Computed values

Calculations on Ca on Ga's site next to Mn on Ga's site in wurtzite GaN (P63mc) (charge +1, spin 1, about Cs symmetry, nucleus: Ga with 4 N at 1.92 to 2.02 Å, 3.17 Å from the atom with the most spin, mean of 2 alike) with HSE06 hybrid DFT (remark: the isotropic part lacks core polarization) yield a principal ⁶⁹Ga hyperfine value (smallest in size) of 24.4 MHz, a principal ⁶⁹Ga hyperfine value (middle in size) of 24.8 MHz and a principal ⁶⁹Ga hyperfine value (largest in size) of 30.4 MHz. Calculations on B on Ga's site next to Ga on As's site in zinc-blende GaAs (F-43m) (charge +1, spin 1/2, about Cs symmetry, nucleus: Ga with 4 As at 2.45 to 2.47 Å, 6.24 Å from the atom with the most spin, mean of 2 alike) with HSE06 hybrid DFT (remark: probably depends on the cell's size; the isotropic part lacks core polarization) yield a principal ⁶⁹Ga hyperfine value (smallest in size) of 7.79 MHz, a principal ⁶⁹Ga hyperfine value (middle in size) of 8.59 MHz and a principal ⁶⁹Ga hyperfine value (largest in size) of 27.3 MHz. Calculations on a Pb dopant on a Ga site (Pb_{Ga}) in monoclinic Ga2O3 (charge 0, spin 1/2, on the Ga site with 6 O at a mean 2.00 Å, about Cs symmetry, nucleus: Ga with 6 O at 1.92 to 2.08 Å, 6.13 Å from the atom with the most spin, mean of 2 alike) with HSE06 hybrid DFT (remark: this charge is never the stable one; the isotropic part lacks core polarization) yield a principal ⁶⁹Ga hyperfine value (smallest in size) of 10.9 MHz, a principal ⁶⁹Ga hyperfine value (middle in size) of 11.0 MHz and a principal ⁶⁹Ga hyperfine value (largest in size) of 11.5 MHz.